formula & space group & method & result \\
\hline
LaCuP$_2$ & P4/nmm & r2SCAN & Cu NQCC (absolute value) 4.61 MHz; highest NQR transition frequency for Cu 2.31 MHz \\
K$_4$AmP$_2$S$_8$ & Ibam & r2SCAN+rVV10 & K 3p electron count per atom (filled states) 6.0; VBM-referenced center of mass of the occupied K 3p partial DOS -15.35 eV; Am 6d electron count per atom (filled states) 1.5; Am 5f electron count per atom (filled states) 6.9; VBM-referenced center of mass of the occupied Am 5f partial DOS -0.16 eV; P 3p electron count per atom (filled states) 2.8 \\
Sc$_2$Mg$_8$Ag & P4/mmm & r2SCAN & C$_{11}$ 88.7 GPa; C$_{12}$ 11.7 GPa; C$_{13}$ 40.1 GPa; C$_{33}$ 57.6 GPa; C$_{44}$ 38.7 GPa; C$_{66}$ 25.4 GPa \\
YPd$_2$GeSi & I4mm & r2SCAN & formation energy per atom -0.91 eV/atom \\
Rb$_3$KAg$_2$H$_6$ & P$\bar{3}$m1 & r2SCAN & in-plane (ab) hole effective mass 5.9 m_e; effective hole mass along the crystallographic c axis 3.6 m_e \\
CaLa$_4$Al$_2$ & R$\bar{3}$m & r2SCAN & g(E$_F$) 0.73 per eV per atom \\
Na5Os3O12 & P31m & r2SCAN & calculated width of the forbidden gap in the insulating spin sub-band 0.75 eV \\
La$_8$Nb$_7$O$_{22}$ & Ccc2 & r2SCAN & La 5d electron count per atom (filled states) 1.2; occupied La 5d band centre relative to E$_F$ -5.47 eV; La 4f electron count per atom (filled states) 0.2; occupied La 4f band centre relative to E$_F$ -4.64 eV; Nb 4d electron count per atom (filled states) 3.3; occupied Nb 4d band centre relative to E$_F$ -4.53 eV \\
Fe$_2$Co & Cmcm & r2SCAN & ω$_p$ 6.40 eV; √⟨v_F²⟩ 7.12 ×10⁵ m/s; ρ$_0$ × λ 11.0 ×10⁻¹⁶ Ω m²; minimum unscreened plasma frequency 6.25 eV; maximum plasma energy ħω_p 6.51 eV; electrical resistivity times electron mean free path (ρ·λ) for transport along the best axis 10.8 ×10⁻¹⁶ Ω m² \\
NiMn$_3$Cr$_2$(PO$_4$)$_6$ & P1 & HSE06 & largest magnitude of the magnetisation integrated over one Mn-centred atomic sphere 3.26 μ_B; largest magnitude of the magnetisation integrated over one Cr-centred atomic sphere 2.51 μ_B; largest magnitude of the magnetisation integrated over one Ni-centred atomic sphere 1.72 μ_B \\
K$_3$Ac$_2$BiO$_6$ & C2/m & HSE06 & calculated smallest direct band-gap energy E$_g$,dir 4.62 eV; calculated E$_g$^SOC 3.98 eV; calculated E$_g$^dir (with SOC) 4.05 eV \\
Cs3La2PuSe6 & C2/m & r2SCAN+rVV10 & electric field gradient V$_{zz}$ at La 5.07 ×10²¹ V/m²; η of the EFG at La 0.01; La NQCC (absolute value) 25.2 MHz; highest NQR transition frequency for La 5.41 MHz \\
Ba$_2$CoIr & R3m & r2SCAN+rVV10 & formation energy per atom -0.07 eV/atom \\
Ca2LaAgF8 & I4/mmm & r2SCAN & shear modulus G 32.0 GPa; Young's modulus 85.1 GPa; Poisson's coefficient ν 0.33; theoretical density 4.53 g/cm³; bulk modulus 82.2 GPa; A$_U$ 0.28 \\
La3PtGe3 & C2/m & r2SCAN & Fermi-level DOS projected onto La 5d orbitals (per eV per La atom) 0.43; Fermi-level DOS projected onto La 4f orbitals (per eV per La atom) 0.048; Fermi-level DOS projected onto Pt 5d orbitals (per eV per Pt atom) 0.13; Fermi-level DOS projected onto Ge 4s orbitals (per eV per Ge atom) 0.016; Fermi-level DOS projected onto Ge 4p orbitals (per eV per Ge atom) 0.16 \\
Pd2HfIn & P4/mmm & r2SCAN & formation energy per atom -0.67 eV/atom \\
La$_6$ScGe$_2$S$_{14}$ & P3 & r2SCAN & g(E$_F$) 0.19 per eV per atom \\
Ti$_2$FeRh & P4/mmm & r2SCAN & formation energy per atom -0.52 eV/atom \\
LaCuZn$_3$ & Cmcm & r2SCAN & mean Bader basin volume V$_{Bader}$ of La 22.8 Å3; mean Bader basin volume V$_{Bader}$ of Cu 17.9 Å3; mean Bader basin volume V$_{Bader}$ of Zn 17.7 Å3 \\
Ca$_2$ScPd$_4$Sn$_3$ & P$\bar{4}$m2 & r2SCAN & total DOS at the Fermi energy calculated with SOC 0.46 per eV per atom \\
Cs$_8$Au$_4$HBr$_3$ & R$\bar{3}$m & r2SCAN+rVV10 & calculated VBM–CBM gap 2.39 eV \\
AgCuInF$_6$ & C2/c & r2SCAN & K$_0$ 43 GPa \\
Cu$_3$ZnW$_4$O$_{16}$ & P1 & r2SCAN & net magnetization 0.00 μB per atom \\
Li$_2$UN$_2$ & P$\bar{3}$m1 & r2SCAN & Li–N nearest-neighbor distance 2.07 angstrom; U–N nearest-neighbor distance 2.38 angstrom \\